Simulation summary

MACE-MPA-0 (machine-learned potential) gives In$_5$CaO$_8$ (F-43m) a G$_{VRH}$ of 38.29 GPa, a modulus of elasticity (Hill average) of 103.0 GPa, a C$_{11}$ of 148.2 GPa, a C$_{12}$ of 92.96 GPa, a C$_{44}$ of 47.67 GPa and a polycrystalline Poisson's ratio ν (Hill average) of 0.346.